Cs3KRb2Au3Cl3 (space group #8)
functional: optB88-vdW
remark: doubtful: it includes the strain energy of another functional's geometry
energy of formation: -1.29 eV/atom